Calculations on CaAg₆Ge₂ in No. 123 with r²SCAN yield a hyperbolic bandwidth of 0.00 eV and a mean ε2 over 800–2500 nm (interband only, no Drude term) of 31.

Calculations on PdGa₂Al₈ in No. 12 with r²SCAN yield a hyperbolic bandwidth of 0.00 eV and a mean ε2 over 800–2500 nm (interband only, no Drude term) of 95.

Calculations on Mg₂Ir₅AlSi₂ in No. 127 with r²SCAN yield a hyperbolic bandwidth of 0.00 eV and a mean ε2 over 800–2500 nm (interband only, no Drude term) of 36.

With r²SCAN, we obtain for Hf₄TaN₄ in No. 87 a hyperbolic bandwidth of 0.00 eV and a mean ε2 over 800–2500 nm (interband only, no Drude term) of 39.

With r²SCAN, we obtain for LaRh₃Sn₂ in No. 74 a hyperbolic bandwidth of 0.00 eV and a mean ε2 over 800–2500 nm (interband only, no Drude term) of 42.

Calculations on LaPtCuGa₂ in No. 129 with r²SCAN yield a hyperbolic bandwidth of 0.00 eV and a mean ε2 over 800–2500 nm (interband only, no Drude term) of 37.

Calculations on Y₄PdAg₂Al in No. 166 with r²SCAN yield a hyperbolic bandwidth of 0.00 eV and a mean ε2 over 800–2500 nm (interband only, no Drude term) of 31.

With r²SCAN, we obtain for HfAg₄Zn₅ in No. 123 a hyperbolic bandwidth of 0.00 eV and a mean ε2 over 800–2500 nm (interband only, no Drude term) of 49.